First-principles data

## MoReS4, sheet, -0.8% biaxial strain in its plane
PW91+SOC results
density of states within about 0.2 eV of the Fermi energy: 0.515 states/eV per atom

## Zn2La (P6/mmm), strained +1.5% in shear between [1-100] and [0001]
PBE+D3(BJ) results
density of states within about 0.2 eV of the Fermi energy: 0.828 states/eV per atom
mean magnitude of the group velocity on the Fermi surface: 4.006 10⁵ m/s

## Zn5Y (P6/mmm)
RPBE results
density of states within about 0.2 eV of the Fermi energy: 0.340 states/eV per atom

## β-titanium
PW91 results
density of states within about 0.2 eV of the Fermi energy: 2.305 states/eV per atom
mean magnitude of the group velocity on the Fermi surface: 2.968 10⁵ m/s